DFT results

With PBEsol, we obtain for a (11-20)-oriented PbPo<sub>2</sub>Sn surface (R-3m) (4.6 Å film) a surface energy of 0.24 J/m². Calculations on IrNiSi (P4/nmm) with LDA yield a density of states within about 0.2 eV of the Fermi level of 0.783 states/eV per atom. Calculations on P<sub>2</sub>Rh<sub>2</sub>Sr (P3<sub>2</sub>21) with r2SCAN yield a theoretical gap between filled and empty levels of 0.172 eV. With PBEsol, we obtain for the (001) surface of Fe4PdNi7 (P-1) (18.4 Å film) a density of states within about 0.2 eV of the Fermi level of 1.008 states/eV per atom, a spin polarisation near the Fermi level of -65.84 % and a largest spin moment on one atom of 2.938 μB.